Calculated properties

chlorine-terminated Ge(001)-2×1 surface, reaction PH3(g) + Cl* → PH2* + HCl(g) (exchange with a surface group; the two bonds swap partners) at a surface Ge atom, 2.56 nm² simulation cell
functional: r2SCAN+rVV10
P-Ge bond length of the newly formed bond in the product: 2.32 Å